Simulation summary

We ran DFT (r2SCAN) on hexagonal Ti$_2$IrAl$_3$ (P6$_3$/mmc, hexagonal) and found that its reflectance (450 nm) is 47 %, its reflectance (550 nm) is 54 %, its reflectance (633 nm) is 59 % and its reflectance (650 nm) is 58 %.

When monoclinic MgTi$_2$O$_4$ (P2$_1$, monoclinic) is calculated with r2SCAN+U, the electron density of states mass is 5.5 m_e, the effective density of conduction states at 300 K is 3.2e+20 per cm³, the distance to the next conduction band of its spin is 0.00 eV, the hole mass is 13 m_e, the hole density of states mass is 14 m_e and the effective density of valence states at 300 K is 1.3e+21 per cm³.